Simulation summary

V4W (R-3m); r²SCAN; Drude plasma frequency 5.40 eV; v_F,rms 3.52 ×10⁵ m/s; electrical resistivity times electron MFP 6.67 ×10⁻¹⁶ Ω m²; min. plasma freq. 4.75 eV; ħω_p (max) 5.70 eV; product of resistivity and electron mean free path along the most favourable axis 5.80 ×10⁻¹⁶ Ω m²
CuV4Se8 (F-43m, cubic); r²SCAN; Drude plasma frequency 1.91 eV; v_F,rms 2.16 ×10⁵ m/s; electrical resistivity times electron MFP 36.0 ×10⁻¹⁶ Ω m²; transport spin polarization P_t -45 %
SrLa2Pt9 (R-3m, rhombohedral); r²SCAN; Drude plasma frequency 3.07 eV; v_F,rms 3.31 ×10⁵ m/s; electrical resistivity times electron MFP 18.8 ×10⁻¹⁶ Ω m²; min. plasma freq. 2.19 eV; ħω_p (max) 3.43 eV; product of resistivity and electron mean free path along the most favourable axis 15.3 ×10⁻¹⁶ Ω m²
Pt2Cu3 (R-3m, rhombohedral); r²SCAN; Drude plasma frequency 7.07 eV; v_F,rms 8.36 ×10⁵ m/s; electrical resistivity times electron MFP 8.43 ×10⁻¹⁶ Ω m²; min. plasma freq. 5.35 eV; ħω_p (max) 7.79 eV; product of resistivity and electron mean free path along the most favourable axis 6.98 ×10⁻¹⁶ Ω m²
Sn3IrS8 (R-3m); r²SCAN+rVV10; Drude plasma frequency 1.64 eV; v_F,rms 1.77 ×10⁵ m/s; electrical resistivity times electron MFP 34.7 ×10⁻¹⁶ Ω m²; min. plasma freq. 1.23 eV; ħω_p (max) 2.25 eV; product of resistivity and electron mean free path along the most favourable axis 20.8 ×10⁻¹⁶ Ω m²
CrPd4Pt (Pmmm, orthorhombic); r²SCAN; Drude plasma frequency 3.79 eV; v_F,rms 2.34 ×10⁵ m/s; electrical resistivity times electron MFP 9.63 ×10⁻¹⁶ Ω m²; min. plasma freq. 3.21 eV; ħω_p (max) 4.50 eV; product of resistivity and electron mean free path along the most favourable axis 8.28 ×10⁻¹⁶ Ω m²
Zr3Ir2Zn (Pmma, orthorhombic); r²SCAN; Drude plasma frequency 2.95 eV; v_F,rms 4.00 ×10⁵ m/s; electrical resistivity times electron MFP 24.5 ×10⁻¹⁶ Ω m²; min. plasma freq. 2.45 eV; ħω_p (max) 3.53 eV; product of resistivity and electron mean free path along the most favourable axis 18.6 ×10⁻¹⁶ Ω m²
TaRu2Zn (P4/mmm, tetragonal); r²SCAN; Drude plasma frequency 4.64 eV; v_F,rms 4.88 ×10⁵ m/s; electrical resistivity times electron MFP 12.3 ×10⁻¹⁶ Ω m²; min. plasma freq. 3.46 eV; ħω_p (max) 5.13 eV; product of resistivity and electron mean free path along the most favourable axis 10.6 ×10⁻¹⁶ Ω m²
MoPdPt (Pnma); r²SCAN; Drude plasma frequency 5.22 eV; v_F,rms 4.85 ×10⁵ m/s; electrical resistivity times electron MFP 9.51 ×10⁻¹⁶ Ω m²; min. plasma freq. 3.66 eV; ħω_p (max) 6.58 eV; product of resistivity and electron mean free path along the most favourable axis 6.49 ×10⁻¹⁶ Ω m²
Mg8Ir2In (Cm, monoclinic); r²SCAN; Drude plasma frequency 4.00 eV; v_F,rms 5.81 ×10⁵ m/s; electrical resistivity times electron MFP 18.9 ×10⁻¹⁶ Ω m²; min. plasma freq. 3.59 eV; ħω_p (max) 4.40 eV; product of resistivity and electron mean free path along the most favourable axis 15.5 ×10⁻¹⁶ Ω m²
Y3PdSe2 (Fddd, orthorhombic); r²SCAN; Drude plasma frequency 1.83 eV; v_F,rms 2.50 ×10⁵ m/s; electrical resistivity times electron MFP 39.2 ×10⁻¹⁶ Ω m²; min. plasma freq. 1.69 eV; ħω_p (max) 2.00 eV; product of resistivity and electron mean free path along the most favourable axis 33.0 ×10⁻¹⁶ Ω m²
La2Cu4Zn3Ga (P-4m2); r²SCAN; Drude plasma frequency 3.79 eV; v_F,rms 4.17 ×10⁵ m/s; electrical resistivity times electron MFP 15.5 ×10⁻¹⁶ Ω m²; min. plasma freq. 3.09 eV; ħω_p (max) 4.10 eV; product of resistivity and electron mean free path along the most favourable axis 13.0 ×10⁻¹⁶ Ω m²
Cu2VBr6 (C2/c, monoclinic); r²SCAN+U+rVV10; Drude plasma frequency 0.27 eV; v_F,rms 0.84 ×10⁵ m/s; electrical resistivity times electron MFP 626 ×10⁻¹⁶ Ω m²; min. plasma freq. 0.20 eV; ħω_p (max) 0.31 eV; product of resistivity and electron mean free path along the most favourable axis 497 ×10⁻¹⁶ Ω m²
Rh2Zn2B (P4/mbm, tetragonal); r²SCAN; Drude plasma frequency 4.90 eV; v_F,rms 7.11 ×10⁵ m/s; electrical resistivity times electron MFP 15.7 ×10⁻¹⁶ Ω m²; min. plasma freq. 2.95 eV; ħω_p (max) 7.40 eV; product of resistivity and electron mean free path along the most favourable axis 6.78 ×10⁻¹⁶ Ω m²
Sr2Sn2Bi (Cmmm, orthorhombic); r²SCAN+rVV10; Drude plasma frequency 3.56 eV; v_F,rms 7.53 ×10⁵ m/s; electrical resistivity times electron MFP 31.4 ×10⁻¹⁶ Ω m²; min. plasma freq. 2.58 eV; ħω_p (max) 4.18 eV; product of resistivity and electron mean free path along the most favourable axis 26.4 ×10⁻¹⁶ Ω m²
LaNi2In5 (Immm, orthorhombic); r²SCAN; Drude plasma frequency 4.49 eV; v_F,rms 6.95 ×10⁵ m/s; electrical resistivity times electron MFP 17.8 ×10⁻¹⁶ Ω m²; min. plasma freq. 3.88 eV; ħω_p (max) 4.78 eV; product of resistivity and electron mean free path along the most favourable axis 15.8 ×10⁻¹⁶ Ω m²